Simulation summary

orthorhombic GeSe | a fit to the RPA's screening (on r²SCAN's bands) | screening wavenumber: 1.22 Å⁻¹
ordered CaTe0.5Se0.5 (R3m) | a fit to the RPA's screening (on r²SCAN's bands) | screening wavenumber: 1.10 Å⁻¹
scheelite-type VYO4 | a fit to the RPA's screening (on r²SCAN's bands) | screening wavenumber: 1.46 Å⁻¹
chalcopyrite MgGeP2 | a fit to the RPA's screening (on r²SCAN's bands) | screening wavenumber: 1.19 Å⁻¹
InAl2As3 (Cc) | a fit to the RPA's screening (on r²SCAN's bands) | screening wavenumber: 1.17 Å⁻¹
Al3BN4 (Cm) | a fit to the RPA's screening (on r²SCAN's bands) | screening wavenumber: 1.43 Å⁻¹
BaYCuTe3 (Cmcm) | a fit to the RPA's screening (on r²SCAN's bands) | screening wavenumber: 1.20 Å⁻¹
Ca2PbSi3O9 (P-1) | a fit to the RPA's screening (on r²SCAN's bands) | screening wavenumber: 1.38 Å⁻¹
ordered CdTe0.25S0.75 (I-42m) | a fit to the RPA's screening (on r²SCAN's bands) | screening wavenumber: 1.20 Å⁻¹
ordered In0.5Ga1.5O3 (Cm) | a fit to the RPA's screening (on r²SCAN's bands) | screening wavenumber: 1.42 Å⁻¹
MgAl10O16 (R3m) | a fit to the RPA's screening (on r²SCAN's bands) | screening wavenumber: 1.46 Å⁻¹
Sn2TiO6 (P4_2/mnm) | a fit to the RPA's screening (on r²SCAN's bands) | screening wavenumber: 1.42 Å⁻¹
Ba2La2Se5 (Cmcm) | a fit to the RPA's screening (on r²SCAN's bands) | screening wavenumber: 1.19 Å⁻¹
InNbO4 (P2/c) | a fit to the RPA's screening (on r²SCAN's bands) | screening wavenumber: 1.43 Å⁻¹
Ba2OTe (P4/nmm) | a fit to the RPA's screening (on r²SCAN's bands) | screening wavenumber: 1.22 Å⁻¹
Zn2CdMgSe4 (I-4) | a fit to the RPA's screening (on r²SCAN's bands) | screening wavenumber: 1.19 Å⁻¹